First-principles data

| Compound | Symmetry | Theory | Magnetic moment [μ_B/atom] |
|---|---|---|---|
| Cd1 Rb2 Te4 U1 | P2/m, No. 10 | r²SCAN+rVV10 | 0.25 |
| Al1 Ga2 V3 | Cmmm, No. 65 | r2SCAN | 0.00 |